According to DFT-LDA, In2Ga2AsSb3 in R-3m, #166 has a calculated band gap of 0.00 eV.
According to TM, V3Nb2Al in P4/mmm, #123 has a density of states within about 0.2 eV of the Fermi level of 0.976 states/eV per atom.
At the PET-OMat-S (machine-learned potential) level, W4CoP in P4/mcc, #124 shows a volume of 14.2 Å³/atom.
At the MACE-MPA-0 (machine-learned potential) level, LiNbRhGa in F-43m, #216 (remark: without LO-TO splitting) shows a highest zone-center phonon frequency of 425 cm-1.